First-principles data

With r2SCAN+D3(BJ), we obtain for SnBrI3 (P21, no. 4) a lowest optical phonon at the zone centre (negative if imaginary) of 13.29 cm⁻¹.

With r2SCAN, we obtain for BaSrAg4Ge2Si2 (Amm2, no. 38) (+3% biaxial strain in the (001) plane) a lowest optical phonon at the zone centre (negative if imaginary) of 39.54 cm⁻¹.

Calculations on L12-ordered Au3Cu (+1.2% shear strain between [110] and [001]) with HSE06 yield a lowest optical phonon at the zone centre (negative if imaginary) of 83.47 cm⁻¹.

Calculations on Rh5Au (P4/mmm) with r2SCAN yield a lowest optical phonon at the zone centre (negative if imaginary) of 72.67 cm⁻¹.

With GFN1-xTB (tight binding), we obtain for Pd7Cd (Fm-3m) a lowest optical phonon at the zone centre (negative if imaginary) of 68.03 cm⁻¹.

With HSE06, we obtain for MgZrRu4 (F-43m, no. 216) (+3% biaxial strain in the (001) plane) a lowest optical phonon at the zone centre (negative if imaginary) of -58.12 cm⁻¹.

Calculations on CdHg2Zn3Te6 (P3m1, no. 156) with Stillinger-Weber (force field) yield a lowest optical phonon at the zone centre (negative if imaginary) of 22.36 cm⁻¹.

Calculations on ScZr2Al6 (P6/mmm) with PET-OMat-S (machine-learned potential) yield a lowest optical phonon at the zone centre (negative if imaginary) of 117.5 cm⁻¹.

Calculations on YZnSi (I41md) with HISS yield a lowest optical phonon at the zone centre (negative if imaginary) of 104.7 cm⁻¹.

Calculations on WGe2 (I4/mmm, no. 139) with HISS+SOC yield a lowest optical phonon at the zone centre (negative if imaginary) of 172.3 cm⁻¹.

With PET-MAD-S 1.6 (machine-learned potential), we obtain for Hf2Ge (I4/mcm) (-1% uniaxial strain along [110]) a lowest optical phonon at the zone centre (negative if imaginary) of 80.80 cm⁻¹.

With PBEsol, we obtain for enargite-type Cu3PS4 (-1.5% biaxial strain in the (010) plane, other dimensions held) a lowest optical phonon at the zone centre (negative if imaginary) of 64.31 cm⁻¹.

Calculations on NiAuIn4 (P4/mmm, no. 123) with HSE06 yield a lowest optical phonon at the zone centre (negative if imaginary) of 73.92 cm⁻¹.

Calculations on Ti3Pt4 (I4/mmm, no. 139) with r2SCAN yield a lowest optical phonon at the zone centre (negative if imaginary) of 62.87 cm⁻¹.

Calculations on Ta4Pd (Fmmm, no. 69) with PBEsol yield a lowest optical phonon at the zone centre (negative if imaginary) of 42.39 cm⁻¹.

Calculations on YAlN2 (P3m1, no. 156) with MACE-MPA-0 (machine-learned potential) yield a lowest optical phonon at the zone centre (negative if imaginary) of 145.0 cm⁻¹.